{"formula": "monoclinic Ga3TeSe2", "sg": "Cm", "xc": "PBE+D3(BJ)", "average spacing between adjacent layers [Å]": 8.100}
{"formula": "L12 Ir3Sc", "case": "(111) surface plane, 4.5 Å film", "xc": "PBE", "workfunction [eV]": 4.1}
{"formula": "monoclinic GeSiO4", "sg": "C2", "xc": "r2SCAN", "remark": "doubtful: it includes the strain energy of another functional's geometry", "E_f [eV atom⁻¹]": -2.3}
{"formula": "AlBP2", "sg": "C2/m", "xc": "PBEsol", "volume [A^3/atom]": 16}
{"formula": "monoclinic InGa2AlS6 (indium gallium aluminum sulfide)", "sg": "Cm", "case": "ultrathin sheet, 2 layers", "xc": "HSE06@PBE", "remark": "doubtful: the k-points may have missed a band edge, or a crossing of bands", "ionization potential [eV]": 7.0}
{"formula": "monoclinic InAlGaN3 (indium aluminum gallium nitride)", "sg": "Cm", "xc": "PBEsol", "remark": "doubtful: it includes the strain energy of another functional's geometry", "E_f [eV atom⁻¹]": -0.6}
{"formula": "cubic AlN (aluminum nitride)", "sg": "Fm-3m", "case": "Mg on the Al site, 1 in 16", "xc": "PBEsol", "a [Å]": 4.061, "average distance from the impurity site to the 6 nearest atoms [Å]": 2.100, "relative change in volume per atom [%]": 1.178}
{"formula": "trigonal InGaN2 (indium gallium nitride)", "sg": "P3m1", "case": "neutral vacant Ga site (site 2 of 2), 32-atom cell", "xc": "HSE06", "calculated HOMO-LUMO energy gap ΔEHL [eV]": 0.921, "M_tot per cell [Bohr magnetons]": 2.998, "highest spin magnetic moment among all atomic sites [Bohr magnetons]": 0.591}
{"formula": "tetragonal YScCo4B4 (yttrium scandium cobalt boride)", "sg": "P4/mmm", "case": "Hf on the Y site, 1 in 4", "xc": "PBE", "a [Å]": 3.504, "unit-cell edge length c [Å]": 8.800, "average distance from the impurity site to the 16 nearest atoms [Å]": 2.836, "relative change in volume per atom [%]": -2.282}
{"formula": "RuIr", "sg": "P-6m2", "case": "(11-20) surface, 6.8 Å film", "xc": "PBEsol", "avg. NN distance rNN [Å]": 2.578, "film thickness (nucleus to nucleus) [Å]": 5.152, "minimum atomic pair distance r_min [Å]": 2.573}
{"formula": "orthorhombic Sc3Ta3Al2N2 (scandium tantalum aluminum nitride)", "sg": "Amm2", "xc": "RPBE", "remark": "doubtful: it includes the strain energy of another functional's geometry", "E_f [eV atom⁻¹]": -0.8}
{"formula": "orthorhombic SnRb2Br3Cl3", "sg": "Fmm2", "xc": "PBEsol", "remark": "doubtful", "hole effective mass (harmonic mean over directions) [m₀]": 1.224}
{"formula": "HfSnS2Se2", "sg": "Pm", "case": "sheet, 2 layers", "xc": "PBE+D3(BJ)", "cleavage energy Ecl [J m-2]": 0.4}
{"formula": "monoclinic GeSi5", "sg": "C2/m", "case": "As on the Ge site, 1 in 6", "xc": "PBEsol", "a [Å]": 6.701, "b [Å]": 11.58, "unit-cell edge length c [Å]": 6.340, "average distance from the impurity site to the 4 nearest atoms [Å]": 2.448, "relative change in volume per atom [%]": -0.121}
{"formula": "cubic PtSnS (platinum tin sulfide)", "sg": "P213", "case": "(001) surface plane, 12.2 Å film", "xc": "LAK", "ionization potential [eV]": 4.5}
{"formula": "2H-InAs", "case": "(11-20) surface plane, 8.7 Å film", "xc": "PBE+D3(BJ)", "remark": "doubtful: it includes the strain energy of another functional's geometry", "surface energy γ [J m-2]": 0.6, "lab value": "InAs (F-43m): surface energy 0.43 J/m² (single crystal, (110) face, indentation)"}